Calculations on a surface Ti atom (bonded to 4 O, and to O of the adsorbate; 1.5 Å below the adsorbate-free surface's top heavy atom) beside reacted MeCHO (turned into C2H5O2 (with OH from the slab, on Ti)) on hydroxylated anatase TiO2(001), with 4.7 terminal OH per nm² (coverage 0.78 per nm²) with PBEsol ΔSCF on r2SCAN+rVV10 geometries (remark: the real surface's full reconstruction is left out; its calibration, in a metal, may not carry over; other products may be lower; less sure for a transition metal in a compound) yield a Ti 2p3/2 core ionization energy (relative to the vacuum level of the surface with no adsorbate, calibrated using one experimental peak) of 462.69 eV.